Calculated properties

With r2SCAN-D4//ωB97X-D3(BJ), we obtain for the gas-phase ion-pair formation e⁻ + BMe(NH2)2 → BMe(NH2)⁺ + NH2⁻ + e⁻ (remark: not checked against measurements) a thermochemical threshold energy at 0 K of 10.80 eV. Calculations on Br⁺ fragment ion production via e⁻ + SnHBr₃ → SnHBr₂ + Br⁺ + 2e⁻ in the gas phase with r2SCAN-D4//ωB97X-D3(BJ) (remark: not checked against measurements) yield a thermochemical threshold energy at 0 K of 14.92 eV. With B2GP-PLYP-D3(BJ)//ωB97X-D3(BJ), we obtain for the gas-phase dissociative electron attachment e⁻ + MoCl3(OMe) → MoCl3 + OCH3⁻ (remark: not checked against measurements) a thermochemical threshold energy at 0 K of 1.94 eV. Calculations on the gas-phase dissociative ionization e⁻ + BH2(NEt2) → BH(NEt2) + H⁺ + 2 e⁻ with CCSD(T)//ωB97X-D3(BJ) (remark: not checked against measurements) yield a thermochemical threshold energy at 0 K of 18.12 eV. With CCSD(T)//ωB97X-D3(BJ), we obtain for the gas-phase ion-pair formation e⁻ + iPrOH → iPr⁺ + OH⁻ + e⁻ (parent molecule: isopropanol) (remark: not checked against measurements) a thermochemical threshold energy at 0 K of 9.66 eV. With B2GP-PLYP-D3(BJ)//ωB97X-D3(BJ), we obtain for the gas-phase dissociative electron attachment e⁻ + PhNMe2 → C8H10N⁻ (SMILES [CH2]N(C)c1ccccc1) + H (parent molecule: N,N-dimethylaniline) (remark: not checked against measurements) a thermochemical threshold energy at 0 K of 3.57 eV. Calculations on the gas-phase dissociative ionization e⁻ + GeHBr → GeBr⁺ + H + 2 e⁻ with CCSD(T)//ωB97X-D3(BJ) (remark: not checked against measurements) yield a thermochemical threshold energy at 0 K of 10.08 eV. Calculations on the O-loss channel forming SnCl⁻ in DEA to gaseous SnOCl with PBE0-D3(BJ)//ωB97X-D3(BJ) (remark: not checked against measurements) yield a thermochemical threshold energy at 0 K of 1.97 eV.